With DFT-r2SCAN, we obtain for Zn2HgCdS4 (Cm, #8) (pressurized to 6 GPa) a maximum first-shell bond length around mercury of 2.502 Å and a change in cell volume of -7.505 %. With DFT-PBEsol, we obtain for Ag2HgSiO4 (Pc) (+0.8% uniaxial strain along [010]) a maximum first-shell bond length around mercury of 2.372 Å and a mean transverse normal strain of -0.362 %.